DFT results

| Crystal | Space group | System | Theory | Result |
|---|---|---|---|---|
| Mg₂Ga₂S₅ | - | two-dimensional structure | HISS | calculated min. direct gap 3.083 eV |
| SnGeSi₆ | P222₁, #17 | 2 + 2 superlattice | r²SCAN | harmonic mean of the directional hole effective masses 0.201 m_e |